Calculated properties

We ran r2SCAN+rVV10 on Na8HfSb4 in Fd-3m and found that its rms atomic displacement of sodium per Cartesian direction at 0 K is 0.079 Å, its rms atomic displacement of hafnium per Cartesian direction at 0 K is 0.034 Å and its rms atomic displacement of antimony per Cartesian direction at 0 K is 0.043 Å.